[HSE06 on r2SCAN geometries] reduced-density amorphous InGaZnO4 (ρ = 5.24 g cm⁻³), O atom (bonded to 2 Ga and 1 Zn; 2.69 Å from the defect) at interstitial H (charge +1; as a hydroxyl; nearest metals Ga at 2.4 Å, Ga at 2.5 Å, Ga at 2.5 Å, Ga at 2.6 Å and Zn at 2.8 Å) (remark: such values missed their lab check; a learned potential made the glass): quadrupole coupling C_Q of ¹⁷O = 5.61 MHz
[DD-PBE0 on HSE06 geometries] B4 zinc(II) oxide, (F_O + N_O) complex, charge +1, spin 1/2, about Cs symmetry, nucleus: O with 4 Zn at 1.92 to 1.99 Å, 3.24 Å from the atom with the most spin, mean of 2 alike: isotropic ¹⁷O hyperfine coupling a = -1.22 MHz, axial ¹⁷O hyperfine coupling b (A∥ = a + 2b) = -2.35 MHz, quadrupole coupling eQVzz/h of ¹⁷O = -0.58 MHz, net spin on the atom (in its Voronoi cell) = 0.011 electrons
[r2SCAN+rVV10] Mo(C6H6)2 adsorbed on bare β-Mo2N(001), coverage 0.69 per nm², intact (remark: partly dissociated, with a bond stretched by over 18%; the surface is metastable, as it has a lower form): shortest bond from adsorbate C to surface Mo = 2.26 Å, shortest bond from adsorbate H to surface Mo = 2.08 Å, shortest bond from adsorbate Mo to surface N = 2.06 Å, largest change in Mo-C bond length on adsorption = 0.953 Å, largest change in C-C bond length on adsorption = 0.070 Å, largest change in C-H bond length on adsorption = 0.059 Å
[r2SCAN] Si3N4 [P63/m], β-Si3N4-type structure, in biaxial tension in (11-20), equal strains in the plane, free along its normal: volume change (at 0.8% biaxial strain) = 1.0 %, volume change (at 2% biaxial strain) = 2.6 %, volume change (at 4% biaxial strain) = 5.2 %, volume change (at 6% biaxial strain) = 7.7 %, volume change (at 8% biaxial strain) = 10.2 %, volume change (at 10% biaxial strain) = 12.6 %
[HSE06 on r2SCAN+rVV10 geometries] free-standing (112) slab of tetragonal (P42/nmc) Hf0.5Zr0.5O2 with 6 cation layers, pristine surface, alternating planes of hafnium and zirconium, indexed using lattice parameters 3.6, 3.6 and 5.2 Å (remark: not checked against measurements; the film left that phase as it relaxed, and what it became depends on the search; the k-mesh can miss a band edge): ionisation energy (mean of both faces) = 6.55 eV, electron affinity (mean of both faces) = 1.42 eV, calculated band gap (counting any surface states) = 5.13 eV
[optB88-vdW//rev-vdW-DF2] reaction Me-amd* → CH3NC(CH3)NCH2* + H* on Al/Rh-terminated RhAl(110), Me-amd: N,N'-dimethylacetamidinate (remark: the same calculation in rev-vdW-DF2 missed its lab check): activation barrier from the adsorbed reactant = 0.79 eV
[r2SCAN+rVV10//rev-vdW-DF2] the reaction SiH2SiH2* → 2 SiH2* on Si-terminated MnP-type RhSi(011) (axes b < a < c) (remark: not checked against measurements): reaction energy (each species adsorbed separately) = -0.28 eV
[transition-state theory on ωB97M-V//r2SCAN+rVV10] amorphous HfO2 surface bearing 6.7 OH groups per nm², H2 adsorbed on a full inhibitor layer of 3-hexyne (bound by hexyne + H* → C6H11*; 2.5 per nm²), 1.19 nm² supercell, gas pressure 10 Pa (remark: r2SCAN+rVV10 missed its lab check on layers' densities and losses; one patch of a glass that a learned potential made): log10 of the equilibrium fractional coverage by the intact molecule, ignoring reactions (250 °C) = -7.9
[rev-vdW-DF2] hydroxylated α-cristobalite SiO2(101) with 4.9 OH/nm² as single silanols, ordered monolayer of the silanetriol C4H12O3Si (O-H* + R-Si(OH)3 → O-Si(OH)2R* + H2O, R = butyl), surface density 4.9 molecules per nm², 2 in each cell (remark: the silanes aren't cross-linked): number of gauche bonds in the tails = 0 per cell, mean number of bonds to the surface = 1 per molecule, mean bond length from the molecule's Si to the surface's O = 1.69 Å
[optB88-vdW//r2SCAN+rVV10] Ru(0001), with a quarter layer of O in hcp hollows (2×2), reaction Ru(EtCp)2 → C14H17Ru* + H* (by C-H scission, on the surface's metal atoms; Ru(EtCp)2 = bis(ethylcyclopentadienyl)ruthenium), 1.01 nm² cell (remark: r2SCAN+rVV10 missed its lab check on barriers): transition-state energy (relative to the separated reactants) = -0.94 eV
[HSE06 on r2SCAN+rVV10 geometries] B1-phase AlN with Hf occupying 18.8% of the cation sites and 6.25% of the cation sites vacant for charge compensation, no applied stress, one SQS realization with cell contents Al36Hf9N48 (remark: this method missed its lab check): calculated band gap (counting any defect levels) = 3.00 eV
[ωB97M-V//ωB97X-D3(BJ)] gas-phase dissociative ionization e⁻ + AlH3(thf) → AlH2(thf)⁺ + H + 2 e⁻, thf: tetrahydrofuran (remark: not checked against measurements): thermochemical threshold energy at 0 K = 8.66 eV
[PBE0-D3(BJ)//ωB97X-D3(BJ)] reactant complex of the gas-phase abstraction Ir(MeCp)(cod) + H → Ir(cyclo[CH2CH2CHCHCH2CHCHCH])(MeCp) + H2, doublet; cod: 1,5-cyclooctadiene (remark: not checked against measurements): enthalpy at 298 K relative to the separated reactants = -0.9 kJ/mol
[r2SCAN-D4//ωB97X-D3(BJ)] gas-phase dissociative electron attachment e⁻ + GaH2(OEt) → GaH(OEt) + H⁻ (remark: not checked against measurements): thermochemical threshold energy at 0 K = 2.56 eV
[RPBE//r2SCAN+rVV10] initially clean Mo(100) after adsorption of 5.1 F atoms per nm², removal of one surface atom as Mo(g), A = 0.79 nm² per surface cell (remark: not checked against measurements; an upper bound; r2SCAN+rVV10's magnetism here may be an artefact): removal energy (at the easiest site found, with any ligands taken from the surface) = 5.62 eV
[ωB97X-D3(BJ)] product complex (PC) for the ligand exchange MoCl4(g) + Al(CH3)3(g) → Mo(CH3)Cl3(g) + Al(CH3)2Cl(g), on the triplet surface: entropy at 298 K and 1 bar relative to the separated reactants = -167.4 J/(mol K), Cl-Al distance (additional bond between the two reactants) = 2.34 Å, Cl-Al Mayer bond order (additional bond between the two reactants) = 0.51, total Hirshfeld charge on the first reactant's atoms = -0.01 e, net spin population on the first reactant's atoms = 1.96
[HSE06 + Boltzmann transport with a constant mean free path] LuAu4 [I4/m, No. 87], structure optimized with r2SCAN (remark: the same calculation in r2SCAN missed its lab check): ordinary weak-field Hall coefficient at 295 K (negative if electron-like) (field along a) = 3.55 ×10⁻¹⁰ m³/C, ordinary weak-field Hall coefficient at 295 K (negative if electron-like) (field along c) = -0.434 ×10⁻¹⁰ m³/C, ordinary weak-field Hall coefficient at 295 K (negative if electron-like) (averaged over directions) = 2.22 ×10⁻¹⁰ m³/C
[HISS] V_N near the Si2N2O/Si(001) interface, 2.6 Å into the amorphous Si2N2O from interface 2, site bonded to 3 Si, EF at the VBM of Si, vs. N2 molecules (remark: one site in one model; the defect moves or rebonds away from this site; a lower state of another sort isn't counted; not checked against measurements): formation energy (charge 0) = 3.83 eV, formation energy (charge -1) = 5.66 eV
[HSE06 + Boltzmann transport with a constant mean free path] Mg2Cu3Si [P63/mmc, No. 194], structure optimized with r2SCAN (remark: the same calculation in r2SCAN missed its lab check; so anisotropic that a polycrystal's value can lie far from the mean): ordinary weak-field Hall coefficient at 295 K (negative if electron-like) (field along a) = 1.33 ×10⁻¹⁰ m³/C, ordinary weak-field Hall coefficient at 295 K (negative if electron-like) (field along c) = 1.33 ×10⁻¹⁰ m³/C, ordinary weak-field Hall coefficient at 295 K (negative if electron-like) (averaged over directions) = 1.33 ×10⁻¹⁰ m³/C
[ωB97M-V/C-PCM//B3LYP-D4] the aqueous cleavage of the Ge-Si bond of GeHF2-SiH3 (a cluster model of SiGe) by HF, 3 further explicit waters, etchant at 1 mol/L, direct path with no adduct (remark: this method missed its lab check; ωB97M-V's barriers for Ge and SiGe are far above those from measured etch rates): Gibbs energy barrier at 25 °C (largest rise from the reactants or any minimum reached first) = 191.6 kJ/mol, log10 of the Eyring rate per bond in s⁻¹ (25 °C, 1 mol/L of etchant) = -20.8
[r2SCAN on HSE06 geometries] alpha-gallium(III) nitride, (O_N + Va_Ga) complex, charge -1, spin 1/2, about C1 symmetry, nucleus: O with 3 Ga at 1.89 to 1.90 Å, part of the defect, 3.63 Å from the atom with the most spin (remark: in a test radical the isotropic part was over 25% off the all-electron value): isotropic ¹⁷O hyperfine coupling a = 0.73 MHz, axial ¹⁷O hyperfine coupling b (A∥ = a + 2b) = -0.34 MHz
[r2SCAN on r2SCAN+rVV10 geometries] freestanding (010)-oriented ZrO2 thin film 2 cation layers thick, cut from the ferroelectric orthorhombic Pca2_1 phase, polar axis along c, clean surfaces (remark: not checked against measurements; the film left that phase as it relaxed, and what it became depends on the search): excess energy per surface area (mean of both faces, relative to the crystal) = 1.315 J/m², energy relative to the bulk monoclinic (P21/c) phase = 1149.9 meV per cation, magnitude of the difference between its faces' vacuum levels = 0.00 eV
[rev-vdW-DF2] atomic chlorine adsorbed on rhodium (211) with oxygen preadsorbed at 7.5 atoms/nm², lateral cell area: 1.07 nm²: shortest bond from adsorbate Cl to surface Rh = 2.35 Å
[PBEsol on HSE06 geometries] 4H-SiC [P63mc], P on Si's site next to interstitial C, 4H polytype, charge 0, spin 1/2, on the hexagonal site of Si, about Cs symmetry, nucleus: Si with 4 C at 1.83 to 1.89 Å, 3.62 Å from the atom with the most spin, mean of 2 alike: net spin on the atom (in its Voronoi cell) = 0.004 electrons